At the r2SCAN level, ordered In0.5Al0.5Sb (space group #156) shows a hole mass (harmonic mean over directions) of 0.141 m_e. At the PBEsol level, AlLaCaS4 (space group #11) shows a hole mass (harmonic mean over directions) of 0.580 m_e. According to PBEsol, ordered Ge0.5Si0.5O2 (space group #113) has a hole mass (harmonic mean over directions) of 1.277 m_e. According to rev-vdW-DF2, GaAuCl4 (space group #2) (on the lattice of HgGaCl4) (remark: doubtful) has a hole mass (harmonic mean over directions) of 2.028 m_e. According to PBEsol+D3, lithium aluminium oxide (space group #194) has a hole mass (harmonic mean over directions) of 1.128 m_e. At the r2SCAN level, Nb5LaK2O15 (space group #127) (-1.2% biaxial strain in the (001) plane) shows a hole mass (harmonic mean over directions) of 2.229 m_e, an energy relative to the unstrained cell of 4.413 meV/atom and a mean in-plane stress, positive in tension of -4.441 GPa. At the PBEsol level, ordered Cd0.125Hg0.375Mg0.5S0.25Se0.75 (space group #8) (-1% uniaxial strain along [010]) (remark: doubtful: the gap is so narrow that the bands may be inverted) shows a hole mass (harmonic mean over directions) of 0.144 m_e. At the LDA level, ordered Ba1.5Ca0.5WO3F4 (space group #1) (remark: doubtful) shows a hole mass (harmonic mean over directions) of 3.594 m_e. According to PBEsol, NaHgS (space group C2/m) has a hole mass (harmonic mean over directions) of 0.719 m_e, a shear modulus (Hill average) of 6.86 GPa, a Young's modulus (Hill average) of 18.13 GPa, a Poisson's ratio (Hill average) of 0.322 and a longitudinal speed of sound in a polycrystal of 2.160 km/s. According to r2SCAN, AgAlSe2 (space group Pna21) (on the lattice of AgAlS2) (remark: doubtful: a control may not isolate what it is meant to, or may not be quite as described) has a hole mass (harmonic mean over directions) of 1.173 m_e. According to r2SCAN, Sn3TiO8 (space group #71) (+2% biaxial strain in the (001) plane) has a hole mass (harmonic mean over directions) of 1.605 m_e and a mean in-plane stress, positive in tension of 10.19 GPa. At the r2SCAN level, Cd2HgZn2Te5 (space group I-4m2) shows a hole mass (harmonic mean over directions) of 0.174 m_e. At the PBEsol level, ZnBa2S3 (space group #62) (+1.6% biaxial strain in the (001) plane, other dimensions held) shows a hole mass (harmonic mean over directions) of 0.691 m_e, an energy relative to the unstrained cell of 4.334 meV/atom and a mean in-plane stress, positive in tension of 1.628 GPa. According to LDA, Cu2MoTe4 (space group I-42m) (remark: doubtful: the gap is so narrow that the bands may be inverted) has a hole mass (harmonic mean over directions) of 0.386 m_e. At the PBEsol level, Rb2AgCuTe2 (space group P-6m2) shows a hole mass (harmonic mean over directions) of 0.128 m_e, a shear modulus (Hill average) of 16.85 GPa, a Young's modulus (Hill average) of 42.43 GPa, an elastic constant C11 of 76.29 GPa and an elastic constant C12 of 34.35 GPa. According to PBEsol, CuLi2AsS4 (space group #121) (remark: doubtful) has a hole mass (harmonic mean over directions) of 0.868 m_e. At the LDA level, BiBa2KO5 (space group #71) (-1.5% biaxial strain in the (010) plane, other dimensions held) (remark: doubtful) shows a hole mass (harmonic mean over directions) of 1.682 m_e. At the HSE06+D3(BJ) level, XeC2O4F2 (space group #12) (at 1.5 GPa) (remark: doubtful) shows a hole mass (harmonic mean over directions) of 3.490 m_e. At the rev-vdW-DF2 level, HfLi2K2S4 (space group #12) (remark: doubtful) shows a hole mass (harmonic mean over directions) of 0.729 m_e. At the HSE06 level, AuCa2O2Cl (space group #166) (-1% biaxial strain in the (0001) plane) (remark: doubtful: the k-points may have missed a band edge, or a crossing of bands) shows a hole mass (harmonic mean over directions) of 0.765 m_e. According to TASK, AlInTe3 (space group R3m) has a hole mass (harmonic mean over directions) of 0.423 m_e. At the r2SCAN level, MgPbS2 (space group #122) shows a hole mass (harmonic mean over directions) of 0.769 m_e. According to PBEsol, MgAl2GeN4 (space group I-42m) (remark: doubtful) has a hole mass (harmonic mean over directions) of 0.705 m_e. According to OFR2, antimonyl bromide (space group #129) (+4.5% biaxial strain in the (001) plane, other dimensions held) has a hole mass (harmonic mean over directions) of 0.949 m_e.